Computed values

In-doped wurtzite Zn0.67Mg0.33O with In on 4.17% of cation sites and charge-compensating vacancies on 2.08% of cation sites, 0 GPa, Zn29Mg16In2O48 quasirandom supercell, single configuration by r²SCAN+rVV10 => mean Born effective charge of Zn (perpendicular to c) 2.02 e, mean Born effective charge of Zn (along c) 2.05 e, mean Born effective charge of Mg (perpendicular to c) 1.88 e, mean Born effective charge of Mg (along c) 1.98 e, mean Born effective charge of In (perpendicular to c) 2.83 e, mean Born effective charge of In (along c) 3.16 e
polar orthorhombic Hf0.5Zr0.5O2 (space group Pca2_1) with 3.12% of the cations replaced by Zn and 3.12% by W, 0 GPa, Hf15Zr15ZnWO64 quasirandom supercell, single configuration by r²SCAN+rVV10 => mean Born effective charge of Zn 2.64 e, mean Born effective charge of Hf 5.27 e, mean Born effective charge of Zr 5.33 e, mean Born effective charge of W 6.74 e, mean Born effective charge of O -2.63 e